{"compound": "CaGaO6SbSr", "space_group": "I-4", "method": "r²SCAN", "remark": "doubtful: the cell and its end members may not have kept one structure", "mixing enthalpy with respect to I4/m Sr2GaSbO6 and I4/m Ca2GaSbO6 [meV per atom]": 5.026}